Calculated properties

1. Ru(0001) with a quarter monolayer of atomic oxygen adsorbed at hcp hollows in a (2×2) arrangement, surface O atom (bonded to Ru, and to C of the adsorbate; 1.0 Å above the adsorbate-free surface's top heavy atom) beside reacted hexafluorobutadiene (split into F (on Ru) and C4F5 (on O and Ru)), adsorbed at an areal density of 0.99/nm²: PBEsol ΔSCF on r2SCAN+rVV10 geometries (remark: its lab check passed, but had no case like this; other products may be lower) O 1s core-electron binding energy (CEBE) from EF on a scale anchored to one measured line 531.89 eV
2. single Ga dopant replacing a host atom 3.0 Å under the Mo(100) surface: r2SCAN+rVV10 on rescaled rev-vdW-DF2 geometries (remark: the same calculation in rev-vdW-DF2 missed its lab check on pure metals) substitution energy E_sub with GaH3 gas minus 3/2 H2 as the Ga reservoir and solid Mo as the Mo reservoir -1.79 eV